DFT results

Q: What does DFT (r2SCAN) give for MgPtAl3 (P21/m)?
A: The plasma frequency is 5.39 eV, the RMS Fermi velocity is 7.31 ×10⁵ m/s, the ρ0 × λ is 13.3 ×10⁻¹⁶ Ω m², the smallest intraband plasma frequency is 4.54 eV, the maximum plasma frequency is 6.29 eV and the electrical resistivity times electron mean free path (ρ·λ) for transport along the best axis is 10.1 ×10⁻¹⁶ Ω m².

Q: What does r2SCAN+U+rVV10 shifted to the HSE06 gap give for the cerium iron iodide CeFeI₆ (P3̄1m)?
A: The ordinary-ray index of refraction at a wavelength of 589 nm is 2.67 and the n (E ∥ c, λ = 589 nm) is 3.15.

Task: estimate the DFT (r2SCAN) result for Sc2ZrF11 (Ibam).
Answer: abs(CQ) for Zr 28.6 MHz and highest pure quadrupole resonance frequency of zirconium 8.27 MHz

Task: estimate the DFT (r2SCAN) result for the potassium copper iron selenide KCuFeSe₂ (I4̄m2).
Answer: magnetization M 0.0 μB/atom

Q: What does DFT (r2SCAN) give for LaMg₁₂ intermetallic (I4/mmm)?
A: The interband ε2 at 0.5 eV is 87, the interband ε2 at 0.75 eV is 67, the interband ε2 at 1 eV is 61, the interband ε2 at 1.25 eV is 61, the interband ε2 at 1.5 eV is 43 and the interband ε2 at 2 eV is 17.

Task: estimate the r2SCAN+U+rVV10 result for the cesium silver iron bromide CsAgFe₂Br₈ (P3̄).
Answer: ⟨μ_spin(Fe)⟩ including induced moments 5 μB

Q: What does DFT (r2SCAN) give for Pt₃Cu₂Ag intermetallic (P3̄m1)?
A: The 11 component of the elastic stiffness tensor in Voigt notation is 346 GPa, the 12 component of the elastic stiffness tensor in Voigt notation is 144 GPa, the 13 component of the elastic stiffness tensor in Voigt notation is 136 GPa, the 33 component of the elastic stiffness tensor in Voigt notation is 309 GPa, the 44 component of the elastic stiffness tensor in Voigt notation is 47.7 GPa and the 14 component of the elastic stiffness tensor in Voigt notation is 19.6 GPa.

Task: estimate the r2SCAN+U+rVV10 result for Ti2I3Br3 (Pm).
Answer: conduction-band effective mass 7.50 m0

Task: estimate the DFT (r2SCAN) result for HfZn11Al (C2/m).
Answer: plasma frequency 4.80 eV, RMS Fermi velocity 7.65 ×10⁵ m/s, ρ0 × λ 18.8 ×10⁻¹⁶ Ω m², smallest intraband plasma frequency 4.45 eV, maximum plasma frequency 5.27 eV and electrical resistivity times electron mean free path (ρ·λ) for transport along the best axis 15.5 ×10⁻¹⁶ Ω m²

Q: What does hybrid DFT (HSE06) give for Rb2TlSb (P21/m)?
A: The theoretical smallest direct band-gap energy Eg,dir is 0.90 eV, the theoretical band gap in the presence of spin-orbit coupling is 0.81 eV and the theoretical direct band gap with SOC is 0.82 eV.

Task: estimate the DFT (r2SCAN) result for Sr₄Pd₃Pt intermetallic (Pmm2).
Answer: ε1 at 633 nm -0.12 and imaginary permittivity ε″ at 633 nm 11

Task: estimate the DFT (r2SCAN) result for Sr2Y2Sn2O (I4/mmm).
Answer: D(EF) with spin-orbit interaction 0.06 per eV per atom